{"formula": "H2O* dissociation to OH* and H* on the Mo(110) surface at a Cp precoverage of 2.3 nm⁻²", "case": "1.75 nm² surface supercell", "xc": "r2SCAN+rVV10//rev-vdW-DF2", "remark": "the same calculation in rev-vdW-DF2 missed its lab check on clean surfaces' barriers", "barrier height from the adsorbed reactant to the transition state [eV]": 0.35, "activation barrier for the back reaction starting from separately adsorbed products [eV]": 1.91}